Simulation summary

Sr2CuGeSi2 (Fmmm) by PBEsol -> density 4.55 g cm⁻³, decomposition energy (negative if stable) 1 meV/atom, density of states at the Fermi energy 0.18 per eV per atom
O3-FeLiO$_2$ by r2SCAN+U -> net magnetization 0.00 μB/atom
copper indium aluminum selenide (Cu$_4$In$_3$AlSe$_8$) (P1) by r2SCAN+rVV10 -> Wulff area fraction of the main facet family 12 %, ECS sphericity 0.924
HgCu$_2$SiSeS$_3$ (Cm) by r2SCAN -> electronic part of the relative permittivity at the r²SCAN level 8.63
copper indium oxide (Cu$_2$InO$_4$) (I4$_1$/a) by r2SCAN+rVV10 -> net magnetization 0.00 μB/atom
SnZnSbP (110) (Cc) by r2SCAN (remark: may be polar) -> specific surface energy 0.62 J/m2
Sc$_5$SbTe$_5$ (C2/m), C interstitial (C$_{\mathrm{i}}$) by r2SCAN+rVV10 -> binding energy of an extra carbon atom to the host lattice -2.13 eV, relaxation volume of one C interstitial 22.8 Å³, change in total magnetic moment of the cell on adding one C atom 0.00 μ_B
Sc3SbS (C2/c) by r2SCAN+rVV10 -> density 4.43 g cm⁻³, decomposition energy (negative if stable) 121 meV/atom, cohesive energy 5.00 eV per atom, density of states at the Fermi energy 0.70 per eV per atom